Computed values

Task: estimate the rev-vdW-DF2 result for CoNiGeSi (P21) (+2% biaxial strain in the (001) plane).
Answer: density of states within about 0.2 eV of the Fermi energy 0.513 states/eV per atom

Task: estimate the DFT-LDA result for MgTiS3 (P1) (under +1.5% shear between [100] and [010]).
Answer: ΔE vs. the undeformed cell 0.421 meV per atom and σ_shear 0.491 GPa

Task: estimate the DFT (PBEsol) result for CdHg3Se4 (P-43m) (biaxial ε_∥ = -1%, (001) plane) (remark: without LO-TO splitting).
Answer: highest optical phonon frequency at Γ 181 cm-1

Q: What does HSE06 hybrid DFT give for 1T-tin(IV) selenide (-1.5% strain applied along the [0001] axis)?
A: The theoretical minimum vertical band gap is 1.246 eV.
When unstrained SnSe2 (CdI2 type, P-3m1) is measured, the smallest direct gap is 1.62 eV (single crystal, 300 K, forbidden direct transitions, optical absorption edge).

Q: What does DFT-LDA give for Pb2HfNbS6 (Pmm2) (remark: doubtful: it includes the strain energy of another functional's geometry)?
A: The E_f is -0.95 eV atom⁻¹.

Task: estimate the PET-OMat-S (machine-learned potential) result for Ta3VSe16I2 (F222) (remark: without LO-TO splitting).
Answer: highest optical phonon frequency at Γ 313 cm-1

Q: What does rVV10 give for h-boron nitride (P6_3/mmc) (-1.6% strain applied along the [1-100] axis)?
A: The mean strain normal to the load axis is 0.122 %.

Task: estimate the DFT (PBE) result for Nb2CN (P4/nmm).
Answer: mean atomic volume 11.0 A^3/atom

Task: estimate the DFT (PBEsol) result for a 2D form of CrCl3 (chromium trichloride) (under an in-plane biaxial strain of +3%) (remark: without LO-TO splitting).
Answer: highest optical phonon frequency at Γ 365 cm-1

Task: estimate the DFT (PBE) result for Y3InN4 (C2/c).
Answer: ΔE relative to the C2/m ordered structure (42% unlike pairs) -0.648 meV per atom

Q: What does DFT (PBE) give for Mo2Fe (Fmmm) (+3% strain applied along the [001] axis)?
A: The spin polarization near E_F is 8.99 %, the largest single-site spin moment (m_max) is 2.297 μ_B and the uniaxial normal stress (compression negative) is 7.039 GPa.

Task: estimate the DFT (PBEsol) result for MoCr6Co (P-6m2) (on the lattice of MoRe6Co) (remark: doubtful).
Answer: density of states within about 0.2 eV of the Fermi energy 1.906 states/eV per atom